Simulation summary

We ran DFT (PBEsol) on the (010) face of ordered HgSe0.5Te0.5 in Pmc2_1, #26 (thickness t = 7.7 Å) and found that its electron affinity is 4.51 eV.

We ran DFT (PBEsol) on the (11-20) face of Zn4SSe2Te in P3m1, #156 (thickness t = 4.0 Å) and found that its electron affinity is 3.10 eV.

When the (001) face of yttrium niobate in P2/c, #13 (thickness t = 10.5 Å) is calculated with DFT (PBEsol), the electron affinity is 3.66 eV.

We ran r2SCAN meta-GGA on the (010) face of AlInGa4P4As2 in Cm, #8 (thickness t = 11.9 Å) and found that its electron affinity is 4.35 eV.

We ran rev-vdW-DF2 on a sheet of ordered MoS1.5Se0.5 in Cm, #8 (1-layer-thick film) (remark: doubtful) and found that its electron affinity is 4.09 eV.

When the (010) surface of YScInN3 in Imm2 (9.5 Å film) is calculated with r2SCAN meta-GGA, the electron affinity is 2.29 eV.

We ran DFT (PBEsol) on a sheet of WSeTe (remark: doubtful) and found that its electron affinity is 3.90 eV.

When the (11-20) surface of Ga2AlAsSb2 in P3m1 (4.3 Å film) is calculated with revPBE, the electron affinity is 3.38 eV.

We ran LAK on a sheet of GeBiSbTe4 (remark: doubtful) and found that its electron affinity is 4.40 eV.

When a (100) film of Ga2Al3As5 (about 8 Å thick ({110} on the underlying cubic axes)) is calculated with DFT (PBEsol), the electron affinity is 4.13 eV.

When a sheet of CdSbSe3 in C2/m, #12 (2-layer stack) is calculated with PBE+D4 (remark: doubtful: the cells may differ in a second way, such as a distortion that only some of them made, so their differences needn't come from the stated change), the electron affinity is 5.53 eV.

When the (010) surface of Pb3SSeTe in Imm2 (6.3 Å film) is calculated with DFT (PBE), the electron affinity is 3.22 eV.

We ran HSE06@PBE on a sheet of lead oxalate in P-1, #2 (1-layer-thick film) and found that its electron affinity is 2.36 eV.

When the (11-20) face of SnPbSSe in P3m1, #156 (thickness t = 8.1 Å) is calculated with DFT (PBEsol) (remark: doubtful: the cells may differ in a second way, such as a distortion that only some of them made, so their differences needn't come from the stated change), the electron affinity is 3.89 eV.

When the (10-10) face of lithium nitride in P6/mmm, #191 (thickness t = 15.6 Å) is calculated with HSE06@PBE, the electron affinity is 1.74 eV.

We ran DFT (PBE) on the (110) surface of zinc-blende GaSb in F-43m (6.6 Å film) and found that its electron affinity is 4.47 eV. Experimentally, it has an electron affinity of 4.06 eV (single crystal, (110) face, photoelectric threshold minus gap).

When the (11-20) face of CdPbSTe in R3m, #160 (thickness t = 4.2 Å) is calculated with DFT-LDA, the electron affinity is 3.62 eV.

We ran LAK on the (100) face of trirutile MgBi2O6 (thickness t = 7.3 Å) and found that its electron affinity is 7.08 eV.

We ran HSE06@PBE on the (001) face of sodium tetrathiostannate in P-42_1c, #114 (thickness t = 7.0 Å) and found that its electron affinity is 3.61 eV.

We ran r2SCAN meta-GGA on the (110) face of thortveitite-type cadmium pyrovanadate (thickness t = 16.6 Å) and found that its electron affinity is 4.47 eV.

We ran r2SCAN meta-GGA on the (100) face of zinc tin nitride in Pca2_1, #29 (thickness t = 5.9 Å) and found that its electron affinity is 4.65 eV.

When the (010) face of ordered Al0.5Ga0.5As in Cm, #8 (thickness t = 17.9 Å) is calculated with HSE06@PBE, the electron affinity is 3.60 eV.

We ran HSE06@PBE on a sheet of Sn2SSe in P21/m (2 layers) and found that its electron affinity is 3.44 eV.

We ran HSEsol on the (001) surface of SnPb2S3 in Immm (12.4 Å film) and found that its electron affinity is 3.21 eV.